Compound, Space group, Case, Functional, Mean αL (300–1200 K) from MD with a DFT-corrected interatomic potential [ppm/°C]
tetragonal Zr2GeSiSe2, P-4m2, temperature: 1200, "PET-MAD corrected by r²SCAN, by classical dynamics", 12.1